{"compound": "Mo (molybdenum)", "space_group": "Im-3m", "system": "interstitial carbon at an edge dislocation with Burgers vector along ⟨100⟩, slip vector ⟨100⟩ on (011), line sense along ⟨011⟩, one defect per 8.9 Å of dislocation length", "method": "DFT-PBEsol", "remark": "the same calculation in r2SCAN missed its lab check in other metals", "binding energy to the dislocation (positive if they attract) [eV]": 2.57}
{"compound": "Cu (copper)", "space_group": "Fm-3m", "system": "Co solute substituting for Cu at the 60° dislocation with Burgers vector 1/2⟨110⟩, Burgers vector b = 1/2⟨110⟩, ξ = ⟨110⟩, glide on (111), linear defect density of 1 per 7.6 Å", "method": "r2SCAN on PBEsol geometries", "remark": "this method missed its lab check; only the best place tried, as it's hardly bound or is repelled", "binding energy to the dislocation (positive if they attract) [eV]": 0.01}
{"compound": "Ta (tantalum metal)", "space_group": "Im-3m", "system": "substitutional W on the Ta site at the 1/2⟨111⟩ edge dislocation, Burgers vector b = 1/2⟨111⟩, ξ = ⟨112⟩, glide on (110), linear defect density of 1 per 8.0 Å", "method": "DFT-PBEsol", "remark": "the same calculation in r2SCAN missed its lab check", "binding energy to the dislocation (positive if they attract) [eV]": 0.06}
{"compound": "W", "space_group": "Im-3m", "system": "Y on W's site at the 1/2⟨111⟩ edge dislocation, Burgers vector 1/2⟨111⟩, line along ⟨112⟩, glide plane (110), one defect per 7.7 Å of line", "method": "r2SCAN on PBEsol geometries", "remark": "this method missed its lab check", "binding energy to the dislocation (positive if they attract) [eV]": 2.48}
{"compound": "GaAs (gallium(III) arsenide)", "space_group": "F-43m", "system": "Mg_Ga substitutional defect in the Ga core of a pure-edge Lomer dislocation, Burgers vector 1/2⟨110⟩, line along ⟨110⟩, glide plane (001), core structure: 5/7 ring, one defect per 16.0 Å of line", "method": "HSE06 on r2SCAN geometries", "remark": "the same calculation in r2SCAN missed its lab check in Si; includes the potential of a charged line, which depends on the cell; the crystal between the cell's cores is strongly sheared", "binding energy to the dislocation (positive if they attract, charge -1) [eV]": 0.42}
{"compound": "Ge (germanium)", "space_group": "Fd-3m", "system": "substitutional Sn on the Ge site at the 90° Shockley partial dislocation, Burgers vector 1/6⟨112⟩, line along ⟨110⟩, glide plane (111), core structure: glide set, with the double-period reconstruction, one defect per 16.1 Å of line", "method": "DFT-r2SCAN", "remark": "this method missed its lab check in Si", "binding energy to the dislocation (positive if they attract, Fermi level 0.02 eV above the valence band) [eV]": 0.36, "binding energy to the dislocation (positive if they attract, Fermi level 0.24 eV above the valence band) [eV]": 0.36}
{"compound": "Si (silicon)", "space_group": "Fd-3m", "system": "substitutional N on the Si site at the 90° Shockley partial dislocation, Burgers vector 1/6⟨112⟩, line along ⟨110⟩, glide plane (111), core structure: glide set, with the double-period reconstruction, one defect per 15.4 Å of line", "method": "HSE06 on r2SCAN geometries", "remark": "the same calculation in r2SCAN missed its lab check", "binding energy to the dislocation (positive if they attract, charge 0) [eV]": 1.27, "binding energy to the dislocation (positive if they attract, charge +1) [eV]": 1.26, "binding energy to the dislocation (positive if they attract, charge -1) [eV]": 1.51}
{"compound": "Ru (ruthenium metal)", "space_group": "P63/mmc", "system": "Cl interstitial at a prismatic ⟨a⟩ edge dislocation, b = 1/3⟨11-20⟩, ξ ∥ [0001], gliding on (1-100), periodic images of the defect 8.5 Å apart along the line", "method": "r2SCAN on PBEsol geometries", "remark": "this method missed its lab check in other metals", "binding energy to the dislocation (positive if they attract) [eV]": 5.43}
{"compound": "SiC", "space_group": "P63mc", "system": "Si vacancy at the C core of the Frank partial of vacancy type, 4H polytype, Burgers vector 1/4[0001], line along ⟨11-20⟩, fault plane (0001), lowest core structure found, one defect per 12.3 Å of line", "method": "HSE06 on r2SCAN geometries", "remark": "the same calculation in r2SCAN missed its lab check in Si; a neighbour fills the vacancy at the core or in the bulk", "binding energy to the dislocation (positive if they attract, Fermi level at mid-gap, charge 0 at the core and +1 in the bulk) [eV]": 3.29, "binding energy to the dislocation (positive if they attract, charge +2) [eV]": 2.80, "binding energy to the dislocation (positive if they attract, charge +1) [eV]": 2.95, "binding energy to the dislocation (positive if they attract, charge -1) [eV]": 3.96}
{"compound": "Ir (iridium)", "space_group": "Fm-3m", "system": "Os solute substituting for Ir at the 60° dislocation with Burgers vector 1/2⟨110⟩, Burgers vector b = 1/2⟨110⟩, ξ = ⟨110⟩, glide on (111), linear defect density of 1 per 8.1 Å", "method": "DFT-PBEsol", "remark": "the same calculation in r2SCAN missed its lab check in other metals", "binding energy to the dislocation (positive if they attract) [eV]": 0.03}
{"compound": "GaN", "space_group": "P63mc", "system": "Mg on Ga's site at the perfect basal screw dislocation, Burgers vector 1/3⟨11-20⟩, line along ⟨11-20⟩, core structure: shuffle set, in the middle of a six-membered ring, one defect per 12.7 Å of line", "method": "DFT-r2SCAN", "remark": "this method missed its lab check in Si", "binding energy to the dislocation (positive if they attract, charge -1) [eV]": 0.70}
{"compound": "Al (aluminum)", "space_group": "Fm-3m", "system": "1/2⟨110⟩ edge dislocation with an H interstitial, Burgers vector b = 1/2⟨110⟩, ξ = ⟨112⟩, glide on (111), linear defect density of 1 per 9.8 Å", "method": "r2SCAN on PBEsol geometries", "remark": "this method missed its lab check; may be wrong, to judge by measurements", "binding energy to the dislocation (positive if they attract) [eV]": 0.18}
{"compound": "Co", "space_group": "P63/mmc", "system": "Ag on Co's site at the basal ⟨a⟩ edge dislocation, Burgers vector 1/3⟨11-20⟩, line along ⟨1-100⟩, glide plane (0001), one defect per 8.7 Å of line", "method": "RPBE", "remark": "the same calculation in r2SCAN missed its lab check in other metals", "binding energy to the dislocation (positive if they attract) [eV]": 0.54}
{"compound": "Rh (rhodium metal)", "space_group": "Fm-3m", "system": "Cu solute substituting for Rh at the 60° dislocation with Burgers vector 1/2⟨110⟩, Burgers vector b = 1/2⟨110⟩, ξ = ⟨110⟩, glide on (111), linear defect density of 1 per 8.0 Å", "method": "DFT-PBEsol", "remark": "the same calculation in r2SCAN missed its lab check in other metals", "binding energy to the dislocation (positive if they attract) [eV]": 0.39}